* Na3Cu3P2Se8 in P1, No. 1: PBEsol+D3 (remark: doubtful: it includes the strain energy of another functional's geometry) enthalpy of formation -0.36 eV atom⁻¹
* HgB2C8N8 in P-3m1, sheet, 1 layer: r²SCAN+D3(BJ)+SOC enthalpy of formation 0.39 eV atom⁻¹